First-principles data

Crystal & Case & Theory & Remark & Bond length O-P [Å] & Shortest hydrogen-bond length from H to its acceptor (accepted from O) [Å] & Height above the adsorbate-free surface's top heavy atom [Å] \\
\hline
a-SiO$_{2}$ with OH coverage of 4.1 nm⁻² & O atom (in a molecule with no bond to the surface; bonded to P; accepting 2 H bonds from O) of intact adsorbed BuPO3H2, coverage 0.69 per nm² & r²SCAN+rVV10 & one small patch, and a learned potential made the glass; the surface is metastable, as it has a lower form & 1.50 & 1.74 & 0.0 \\